DFT results

Calculations on InSnSb2 (Cmmm) with AM05 (remark: without LO-TO splitting) yield a highest-frequency Γ mode without LO–TO splitting of 135 cm⁻¹. With AK13, we obtain for orthorhombic O6SeTe (Pnn2, #34) an electron band mass of 0.64 m0. Calculations on orthorhombic ordered Hf0.5Zr0.5Ni (Amm2, #38) with SevenNet-l3i5 (machine-learned potential) yield a formation enthalpy of -0.50 eV/atom. With PET-OMAD-S (machine-learned potential), we obtain for monoclinic As3SbSc6Se2 (C2, #5) a volume per atom of 20.6 A^3/atom.